First-principles data

We ran TM on BaSr$_{2}$Fe$_{2}$PbO$_{9}$ (space group No. 164) (remark: doubtful: it includes the strain energy of another functional's geometry) and found that its formation energy referenced to the P-3m1 phases of Ba$_{3}$Fe$_{2}$PbO$_{9}$ and Sr$_{3}$Fe$_{2}$PbO$_{9}$ is 7.557 meV atom⁻¹.